DFT results

According to PBEsol at r²SCAN's lattice, the Al(Ti)-N(O) associate in anatase TiO2 (I41/amd) (+1 charge state, slightly distorted from Cs to C1 symmetry) has a N–O bond length at the defect of 1.327 Å and a mean Al–O distance (defect Al to 2 O neighbours) of 1.788 Å.

At the DFT (r2SCAN) level, N on O's site next to a vacancy of Sc in cubic Sc2O3 (Ia-3) (charge 0, C1 symmetry) shows a N–O bond length at the defect of 1.257 Å and a net integrated spin magnetization of 2 Bohr magnetons.

According to RPBE at r²SCAN's lattice, N on O's site next to a vacancy of In in bixbyite In2O3 (Ia-3) (charge 0, C1 symmetry) has a N–O bond length at the defect of 1.247 Å.